monoclinic HfO2 in P21/c, F on O's site next to Sn on Hf's site, in its lowest form at each charge by hybrid DFT (HSE06) (remark: not checked against measurements) → min eig(Pij), elastic dipole tensor, q = +1, EF − E_VBM = 0 (positive for expansion) -4.6 eV, intermediate principal value of the force dipole tensor (elastic dipole, positive for dilation of the crystal) in the +1 charge state, EF at the valence band top 1.8 eV, P1 in the +1 charge state for EF = Ev (elastic dipole principal values ordered P1 ≥ P2 ≥ P3, positive for dilatation of the crystal) 3.3 eV
4H-SiC, (P_Si + Oᵢ) complex, global-minimum configuration found for each charge state by hybrid DFT (HSE06) (remark: not checked against measurements) → min eig(Pij), elastic dipole tensor, q = -1, EF − E_VBM = 0 (positive for expansion) 7.1 eV, intermediate principal value of the force dipole tensor (elastic dipole, positive for dilation of the crystal) in the -1 charge state, EF at the valence band top 9.6 eV, P1 in the -1 charge state for EF = Ev (elastic dipole principal values ordered P1 ≥ P2 ≥ P3, positive for dilatation of the crystal) 13.8 eV
BN in F-43m, vacancy of B next to a vacancy of N, in its lowest form at each charge by DD-r2SCAN (remark: not checked against measurements) → min eig(Pij), elastic dipole tensor, q = -2, EF − E_VBM = 0 (positive for expansion) -0.8 eV, intermediate principal value of the force dipole tensor (elastic dipole, positive for dilation of the crystal) in the -2 charge state, EF at the valence band top -0.8 eV, P1 in the -2 charge state for EF = Ev (elastic dipole principal values ordered P1 ≥ P2 ≥ P3, positive for dilatation of the crystal) 0.4 eV
wurtzite GaN, (V_Ga + Hᵢ) complex, global-minimum configuration found for each charge state by hybrid DFT (HSE06) (remark: not checked against measurements) → min eig(Pij), elastic dipole tensor, q = -1, EF − E_VBM = 0 (positive for expansion) 1.2 eV, intermediate principal value of the force dipole tensor (elastic dipole, positive for dilation of the crystal) in the -1 charge state, EF at the valence band top 2.1 eV, P1 in the -1 charge state for EF = Ev (elastic dipole principal values ordered P1 ≥ P2 ≥ P3, positive for dilatation of the crystal) 5.5 eV
InGaZnO₄ in P2/m, monoclinic, (Ga_Zn + Li_Zn) complex, cation-ordered supercell, global-minimum configuration found per charge state by DD-r2SCAN (remark: not checked against measurements) → lowest eigenvalue of the elastic dipole tensor in charge state 0 (positive for lattice expansion) -6.2 eV, intermediate eigenvalue of the elastic dipole tensor in charge state 0 (positive for lattice expansion) -5.2 eV, largest principal value of the elastic dipole tensor in charge state 0 (positive for lattice expansion) -4.5 eV
diamond cubic Si in Fd3̄m, cubic, (Te_Si + Fᵢ) complex, global-minimum configuration found for each charge state by DFT (r2SCAN) (remark: unreliable, as a carrier is only weakly bound) → lowest eigenvalue of the elastic dipole tensor in charge state 0 (positive for lattice expansion) 9.7 eV, intermediate eigenvalue of the elastic dipole tensor in charge state 0 (positive for lattice expansion) 13.6 eV, largest principal value of the elastic dipole tensor in charge state 0 (positive for lattice expansion) 13.6 eV
ordered Hf₀.₅Zr₀.₅O₂ in Pc, monoclinic, Co_Hf defect, chemically ordered alloy, most stable configuration at every charge state by hybrid DFT (HSE06) (remark: the supercell may bias an open shell's anisotropy; not checked against measurements) → min eig(Pij), elastic dipole tensor, q = -3, EF − E_VBM = 0 (positive for expansion) 1.7 eV, intermediate principal value of the force dipole tensor (elastic dipole, positive for dilation of the crystal) in the -3 charge state, EF at the valence band top 10.8 eV, P1 in the -3 charge state for EF = Ev (elastic dipole principal values ordered P1 ≥ P2 ≥ P3, positive for dilatation of the crystal) 14.1 eV
monoclinic ZrO₂ in P2₁/c, monoclinic, (Cl_O + V_O) complex, lowest-energy state along the hop path by hybrid DFT (HSE06) (remark: a rival form or path lies close; not checked against measurements) → min eig(Pij), elastic dipole tensor, q = +3, EF − E_VBM = 0 (positive for expansion) 8.5 eV, intermediate principal value of the force dipole tensor (elastic dipole, positive for dilation of the crystal) in the +3 charge state, EF at the valence band top 11.9 eV, P1 in the +3 charge state for EF = Ev (elastic dipole principal values ordered P1 ≥ P2 ≥ P3, positive for dilatation of the crystal) 17.7 eV
beta-Ga2O3 in C2/m, Ti on Ga's site, in its lowest form at each charge by DFT (r2SCAN) (remark: the supercell may bias an open shell's anisotropy; not checked against measurements) → lowest eigenvalue of the elastic dipole tensor in charge state 0 (positive for lattice expansion) 3.3 eV, intermediate eigenvalue of the elastic dipole tensor in charge state 0 (positive for lattice expansion) 3.5 eV, largest principal value of the elastic dipole tensor in charge state 0 (positive for lattice expansion) 5.7 eV
alpha-Al₂O₃ in R3̄c, rhombohedral, (Cl_O + Hᵢ) complex, global-minimum configuration found for each charge state by DD-r2SCAN (remark: not checked against measurements) → min eig(Pij), elastic dipole tensor, q = +2, EF − E_VBM = 0 (positive for expansion) 15.6 eV, intermediate principal value of the force dipole tensor (elastic dipole, positive for dilation of the crystal) in the +2 charge state, EF at the valence band top 21.1 eV, P1 in the +2 charge state for EF = Ev (elastic dipole principal values ordered P1 ≥ P2 ≥ P3, positive for dilatation of the crystal) 45.9 eV
wurtzite AlN, (O_N + Hᵢ) complex, global-minimum configuration found for each charge state by DD-r2SCAN (remark: not checked against measurements) → lowest eigenvalue of the elastic dipole tensor in charge state 0 (positive for lattice expansion) 1.5 eV, intermediate eigenvalue of the elastic dipole tensor in charge state 0 (positive for lattice expansion) 1.5 eV, largest principal value of the elastic dipole tensor in charge state 0 (positive for lattice expansion) 5.6 eV
low quartz (SiO₂), Naᵢ defect, lowest-energy state along the hop path by DFT-PBEsol (remark: not checked against measurements) → min eig(Pij), elastic dipole tensor, q = +1, EF − E_VBM = 0 (positive for expansion) 0.6 eV, intermediate principal value of the force dipole tensor (elastic dipole, positive for dilation of the crystal) in the +1 charge state, EF at the valence band top 1.3 eV, P1 in the +1 charge state for EF = Ev (elastic dipole principal values ordered P1 ≥ P2 ≥ P3, positive for dilatation of the crystal) 6.4 eV